Calculated properties

When Hf$_3$Ti$_2$Se$_{10}$ (C2/m) is calculated with PET-OMAD-S (machine-learned potential) (remark: doubtful: it includes the strain energy of another functional's geometry), the ΔE$_f$ is -1.24 eV/atom. When Hf$_3$TiS$_8$ (R-3m) is calculated with r2SCAN+D3(BJ), the ΔE$_f$ is -1.79 eV/atom. When Cs$_2$K$_2$HgSb$_2$ (R-3m) is calculated with LDA (remark: doubtful: it includes the strain energy of another functional's geometry), the ΔE$_f$ is -0.48 eV/atom. We ran MACE-MPA-0 (machine-learned potential) on Y3TiO6 (R3) and found that its ΔE$_f$ is -3.45 eV/atom. When SrAuSbTe$_3$ (P2$_1$/m) is calculated with r2SCAN, the ΔE$_f$ is -0.67 eV/atom. When FeCu$_4$Se$_2$S$_2$ (Fmm2) is calculated with MACE-MPA-0 (machine-learned potential), the ΔE$_f$ is -0.22 eV/atom. We ran r2SCAN on NiNbGe$_2$ (P4/nmm) and found that its ΔE$_f$ is -0.37 eV/atom. When LaScNi2Ga2 (P-3m1) is calculated with PBEsol, the ΔE$_f$ is -0.62 eV/atom.